Q: What does WC give for rhombohedral BiScO3 (space group #161)?
A: The E_form is -2.5 eV atom⁻¹.

Q: What does MACE-MPA-0+D3(BJ) (machine-learned potential) give for beta-BiI (space group C2/m)?
A: The E_form is -0.5 eV atom⁻¹.
When it is measured, the formation enthalpy is -13.33 kcal/mol, or -0.289 eV/atom (298 K).

Task: estimate the r2SCAN result for monoclinic Sn4VS5Se5 (space group #8) (remark: doubtful: it includes the strain energy of another functional's geometry).
Answer: E_form -0.5 eV atom⁻¹

Q: What does PBE give for triclinic Nb2VTaO10 (space group #1)?
A: The E_form is -2.6 eV atom⁻¹.

Q: What does PBEsol give for R-Nb2O5?
A: The E_form is -2.7 eV atom⁻¹.
When Nb2O5 (phase not stated) is measured, the formation enthalpy is -1905 kJ/mol (298 K).

Q: What does PBEsol give for monoclinic Al2B2PN3 (space group #6)?
A: The E_form is -0.6 eV atom⁻¹.

Q: What does PET-OMat-S (machine-learned potential) give for OsRu3P8 (space group C2/m)?
A: The E_form is -0.6 eV atom⁻¹.

Q: What does PBE+D3(BJ) give for a two-dimensional crystal of monoclinic SnHf2S6 (space group #12) (1-layer slab)?
A: The E_form is -1.2 eV atom⁻¹.

Task: estimate the PBE+D3(BJ) result for a two-dimensional crystal of orthorhombic MoWSe3Te (space group #31) (1-layer slab).
Answer: E_form -0.4 eV atom⁻¹

Q: What does PBEsol give for TaVO5 (space group P2/m)?
A: The E_form is -2.6 eV atom⁻¹.

Q: What does RPBE give for cubic TiCsCl3 (space group #221) (remark: not the ground state; doubtful: it includes the strain energy of another functional's geometry)?
A: The E_form is -1.5 eV atom⁻¹.
As measured, TiCsCl3 (P63/mmc) has a formation enthalpy of -245.7 kcal/mol.

Task: estimate the LAK result for monoclinic PdPtTe4 (space group #14) (remark: doubtful: it includes the strain energy of another functional's geometry).
Answer: E_form -0.2 eV atom⁻¹

Task: estimate the PBEsol result for tetragonal HgZn3Na4As4 (space group #121).
Answer: E_form -0.3 eV atom⁻¹

Q: What does AM05 give for Na4Mg4SbP3 (space group Cm) (remark: doubtful: it includes the strain energy of another functional's geometry)?
A: The E_form is -0.4 eV atom⁻¹.

Task: estimate the PBE result for tetragonal Cu6Sr2P5 (space group #139).
Answer: E_form -0.5 eV atom⁻¹

Q: What does PBE give for orthorhombic TiTa2Ge2Si4 (space group #21)?
A: The E_form is -0.4 eV atom⁻¹.